Simulation summary

* TiN [Fm$\bar{3}$m], tin replacing titanium: RPBE on r2SCAN geometries (remark: not checked against measurements) heat of solution of tin (references: bulk Sn and bulk Ti) 6.61 eV
* added Au atom in a-Al$_{2}$O$_{3}$, charge state +3, E$_{F}$ at midgap, averaged over the lowest-energy site of each cell: HSE06 on r2SCAN geometries (remark: not checked against measurements; a learned potential made the glass) solution energy relative to an isolated Au atom 3.13 eV
* Ni2Al3 [P-3m1], Cd on Al's site, the lowest of the inequivalent sites: optB86b-vdW on r2SCAN geometries (remark: not checked against measurements) heat of solution of cadmium (references: bulk Cd and bulk Al) 1.42 eV
* NiSi$_{2}$ [Fm$\bar{3}$m], zinc interstitial defect: PBEsol on r2SCAN geometries (remark: not checked against measurements; it pushes an atom of Si off its site) dissolution energy of Zn, referenced to bulk Zn 3.34 eV
* added In atom in a-CaMgSi$_{2}$O$_{6}$, charge state 0, averaged over the lowest-energy site in each cell: DD-PBE0 on r2SCAN geometries (remark: not checked against measurements; a learned potential made the glass) solution energy relative to an isolated In atom 0.41 eV
* NbSi$_{2}$ [P6$_{2}$22], antimony replacing niobium, chemical potentials bounded by the elemental phases or spontaneous vacancy formation, competing compounds not considered: RPBE on r2SCAN geometries (remark: not checked against measurements) defect formation energy of dissolved Sb, Nb-rich chemical potentials, bulk Sb reference 5.59 eV, defect formation energy of dissolved Sb, Si-rich chemical potentials, bulk Sb reference 4.02 eV
* added Al atom in a-TiB$_{2}$, relaxed from the largest voids, site-averaged: DFT (r2SCAN) (remark: not checked against measurements; a learned potential made the glass; the glass settled further at some sites; an estimate, as the glass settled further at some sites) dissolution energy relative to bulk Al 0.15 eV
* TiSi [Pnma], rhenium replacing titanium: PBEsol on r2SCAN geometries (remark: not checked against measurements) heat of solution of rhenium (references: bulk Re and bulk Ti) 1.77 eV